Mg-Y compound MgY (P$\bar{6}$m2) by WC (remark: doubtful: it includes the strain energy of another functional's geometry) => energy relative to the CsCl type structure 134.0 meV/atom
L10 FeNi (P4/mmm) by r2SCAN (remark: doubtful: it includes the strain energy of another functional's geometry) => energy relative to the CsCl type structure -138.3 meV/atom
Ti-Pd compound TiPd (R$\bar{3}$m) by MEAM (force field) => energy relative to the CsCl type structure 230.8 meV/atom
In-Ga compound InGa (C2/m) by rSCAN (remark: doubtful: it includes the strain energy of another functional's geometry) => energy relative to the CsCl type structure -8.90 meV/atom
Co-Fe compound CoFe (Cmmm) by MEAM (force field) => energy relative to the CsCl type structure 6.02 meV/atom
cobalt aluminide (CoAl) (R$\bar{3}$m) by r2SCAN (remark: doubtful: it includes the strain energy of another functional's geometry) => energy relative to the CsCl type structure 344.9 meV/atom